First-principles data

Task: estimate the DFT-HSE06 result for the Hf-Cu-Ga-Al compound HfCuGaAl in Pmmm, #47.
Answer: lowest q = 0 optical phonon frequency ν$_{opt}$ (minus sign if imaginary) 97.13 cm-1